DFT results

RaLa3Ni2O8 (Amm2, no. 38) by r2SCAN+U -> electron density-of-states effective mass 1.2 m₀, CB effective density of states at 300 K 3.1e+19 per cm³, CB1–CB2 separation within the CBM spin channel 3.15 eV, exchange splitting between the conduction band minima of the two spin channels 1.67 eV, effective hole mass 1.4 m₀, mdh* 2.5 m₀
SrEuAuSb (F-43m, no. 216) by r2SCAN+rVV10 -> electron density-of-states effective mass 0.73 m₀, CB effective density of states at 300 K 1.6e+19 per cm³, CB1–CB2 separation within the CBM spin channel 0.62 eV, exchange splitting between the conduction band minima of the two spin channels 0.20 eV, effective hole mass 0.51 m₀, mdh* 1.7 m₀
tetrachloro(2,2'-bipyridine)platinum(IV) (P-1, no. 2) by r2SCAN+rVV10 -> electron density-of-states effective mass 2.7 m₀, CB effective density of states at 300 K 1.1e+20 per cm³, energy separation to the next conduction band 0.46 eV, mdh* 20 m₀, effective density of states in the valence band at 300 K 2.3e+21 per cm³, splitting of the top two valence bands 0.24 eV
ordered Mg0.2Hg0.8Te (I-4m2, no. 119) by r2SCAN+rVV10 -> electron density-of-states effective mass 0.020 m₀, CB effective density of states at 300 K 7.2e+16 per cm³, energy separation to the next conduction band 1.72 eV, effective hole mass 0.55 m₀, mdh* 1.1 m₀, effective density of states in the valence band at 300 K 2.9e+19 per cm³